Computed values

crystal & space group & case & measured & theory & remark & static dielectric constant \\
\hline
CsNa$_2$BiBr$_6$ (cesium sodium bismuth bromide) & R3, rhombohedral & - & - & DFT (PBEsol) & - & 8 \\
BeCuGaSe$_3$ (beryllium copper gallium selenide) & Cm, monoclinic & - & - & DFT (PBEsol) & doubtful & 11 \\
In$_2$GaAlP$_4$ (indium gallium aluminum phosphide) & Cm, monoclinic & biaxial ε$_∥$ = -3.6%, (100) plane & - & DFT (PBEsol) & doubtful & 12 \\
Be$_2$Zn$_2$Te$_3$S & Pm, monoclinic & - & - & SG4 & doubtful & 10 \\
intermetallic LiYAuGa & F$\bar{4}$3m, cubic & - & - & DFT (PBEsol) & doubtful & 27 \\
zinc aluminate spinel & - & - & static permittivity = 8.5 (ceramic, at 12.3 GHz) & r2SCAN meta-GGA & - & 9 \\
KHg$_2$AlS$_4$ (potassium mercury aluminum sulfide) & I222, orthorhombic & at a pressure of 1.5 GPa & - & r2SCAN meta-GGA & - & 10 \\
RbTlPdF$_3$Br & Pm, monoclinic & biaxial ε$_∥$ = -2%, (001) plane & - & DFT (PBEsol) & doubtful & 10 \\
Ga$_3$SiCN$_3$ & Pm, monoclinic & - & - & DFT (PBEsol) & - & 11 \\
BaMgCu2V2O8 & P-3 & - & - & DFT (PBEsol) & - & 13 \\
BaAg2HfSe3S & P1 & - & - & DFT (PBEsol) & - & 14 \\
BaBSe3 & P1 & on the lattice of BaBS3 & - & r2SCAN meta-GGA & - & 9 \\
delafossite YCuO2 & R-3m & -1% biaxial strain in the (11-20) plane & - & r2SCAN meta-GGA & - & 10 \\
K$_2$PdO$_2$ (potassium palladium oxide) & Cmc2$_1$, orthorhombic & - & - & r2SCAN meta-GGA & - & 8 \\
ZnGeO3 & Amm2 & - & - & r²SCAN+D3(BJ)-ATM & - & 7 \\
Cs$_6$OS$_2$ & P$\bar{3}$m1, trigonal & - & - & r2SCAN meta-GGA & - & 21 \\
FrLuSe$_2$ (francium lutetium selenide) & R$\bar{3}$m, rhombohedral & biaxial ε$_∥$ = -0.8%, (10$\bar{1}$0) plane & - & DFT (PBEsol) & - & 14 \\
HfZrO4 & Pmmn & 2 + 2 superlattice & Hf0.5Zr0.5O2 (alloy, mixed orthorhombic/tetragonal): static permittivity = 61 (298 K, 10 nm ALD film, oxygen-deficient (0.1 s ozone dose), 1 kHz, zero bias, small-signal capacitance) & DFT (PBEsol) & - & 68 \\
Mg$_2$CdHgZnS$_5$ & Cm, monoclinic & - & - & r2SCAN meta-GGA & - & 9 \\
Rb$_2$PbAs$_2$ (rubidium lead arsenide) & Ibam, orthorhombic & - & - & DFT (PBEsol) & doubtful & 16 \\
GaAl$_2$BN$_4$ & I$\bar{4}$, tetragonal & - & - & SOGGA & - & 10 \\
CuInSiS4 & I-4 & +1% biaxial strain in the (001) plane & - & r2SCAN meta-GGA & - & 9 \\
Be2Cd2STe3 & P-4m2 & - & - & DFT (PBEsol) & doubtful & 13 \\
GaSiO3 & P-31m & - & - & DFT (PBEsol) & - & 8 \\